With HSE06+SOC, we obtain for electrons in Sn2TeS6 [P-31m] a Seebeck coefficient at 300 K and a carrier concentration of 1e+18 cm⁻³ of -570 uV/K, a Seebeck coefficient at 300 K and a carrier concentration of 1e+19 cm⁻³ of -374 uV/K, a Seebeck coefficient at 300 K and a carrier concentration of 1e+20 cm⁻³ of -192 uV/K and a Seebeck coefficient at 300 K and a carrier concentration of 1e+21 cm⁻³ of -65 uV/K.
Calculations on electrons in LaF3 [Pmmn] with HSE06+SOC yield a Seebeck coefficient at 300 K and a carrier concentration of 1e+18 cm⁻³ of -600 uV/K, a Seebeck coefficient at 300 K and a carrier concentration of 1e+19 cm⁻³ of -402 uV/K, a Seebeck coefficient at 300 K and a carrier concentration of 1e+20 cm⁻³ of -213 uV/K and a Seebeck coefficient at 300 K and a carrier concentration of 1e+21 cm⁻³ of -83 uV/K.
Calculations on electrons in Sr6ZrO8 [Fm-3m] with HSE06+SOC yield a Seebeck coefficient at 300 K and a carrier concentration of 1e+18 cm⁻³ of -422 uV/K, a Seebeck coefficient at 300 K and a carrier concentration of 1e+19 cm⁻³ of -233 uV/K, a Seebeck coefficient at 300 K and a carrier concentration of 1e+20 cm⁻³ of -122 uV/K and a Seebeck coefficient at 300 K and a carrier concentration of 1e+21 cm⁻³ of -52 uV/K.
Calculations on electron carriers in Sr3Cu2Sc2O5S2 [I4/mmm] with HSE06+SOC yield a Seebeck coefficient at 300 K and a carrier concentration of 1e+18 cm⁻³ of -369 uV/K, a Seebeck coefficient at 300 K and a carrier concentration of 1e+19 cm⁻³ of -183 uV/K and a Seebeck coefficient at 300 K and a carrier concentration of 1e+20 cm⁻³ of -56 uV/K.
With r²SCAN+SOC, we obtain for holes in BiCuO3 [Pnma] (remark: The undoped crystal's own electrons and holes change the coefficient by 10 μV/K or more up to 10¹⁸ per cm³ at 600 K and up to 10²⁰ at 900 K, and the second set's often at heavier doping and lower temperature too. Those values, of which some even have their sign reversed, hang on the gap, and on giving electrons and holes the same relaxation time. r2SCAN usually makes a gap too narrow. HSE06 gives these bands a gap of 1.58 eV) a Seebeck coefficient at 300 K and a carrier concentration of 1e+18 cm⁻³ of 708 uV/K, a Seebeck coefficient at 300 K and a carrier concentration of 1e+19 cm⁻³ of 510 uV/K, a Seebeck coefficient at 300 K and a carrier concentration of 1e+20 cm⁻³ of 312 uV/K and a Seebeck coefficient at 300 K and a carrier concentration of 1e+21 cm⁻³ of 119 uV/K.
With r²SCAN+SOC, we obtain for holes in Ag2MgO4 [I41/a] (remark: The undoped crystal's own electrons and holes change the coefficient by 10 μV/K or more up to 10¹⁸ per cm³ at 900 K, and the second set's often at heavier doping and lower temperature too. Those values hang on the gap, and on giving electrons and holes the same relaxation time. r2SCAN usually makes a gap too narrow; The holes are so heavy that they may hop rather than move in bands, which the calculation assumes) a Seebeck coefficient at 300 K and a carrier concentration of 1e+18 cm⁻³ of 778 uV/K, a Seebeck coefficient at 300 K and a carrier concentration of 1e+19 cm⁻³ of 580 uV/K, a Seebeck coefficient at 300 K and a carrier concentration of 1e+20 cm⁻³ of 385 uV/K and a Seebeck coefficient at 300 K and a carrier concentration of 1e+21 cm⁻³ of 204 uV/K.
Calculations on electron carriers in Ge3(PO4)F3 [P1] with r²SCAN+SOC yield a Seebeck coefficient at 300 K and a carrier concentration of 1e+18 cm⁻³ of -602 uV/K, a Seebeck coefficient at 300 K and a carrier concentration of 1e+19 cm⁻³ of -405 uV/K, a Seebeck coefficient at 300 K and a carrier concentration of 1e+20 cm⁻³ of -220 uV/K and a Seebeck coefficient at 300 K and a carrier concentration of 1e+21 cm⁻³ of -95 uV/K.
With r²SCAN+SOC, we obtain for holes in Zn2SnGeN4 [Pmn2_1] (remark: The undoped crystal's own electrons and holes change the coefficient by 10 μV/K or more up to 10¹⁸ per cm³ at 900 K, and the second set's often at heavier doping and lower temperature too. Those values hang on the gap, and on giving electrons and holes the same relaxation time. r2SCAN usually makes a gap too narrow. HSE06 gives these bands a gap of 1.94 eV) a Seebeck coefficient at 300 K and a carrier concentration of 1e+18 cm⁻³ of 523 uV/K, a Seebeck coefficient at 300 K and a carrier concentration of 1e+19 cm⁻³ of 328 uV/K, a Seebeck coefficient at 300 K and a carrier concentration of 1e+20 cm⁻³ of 151 uV/K and a Seebeck coefficient at 300 K and a carrier concentration of 1e+21 cm⁻³ of 60 uV/K.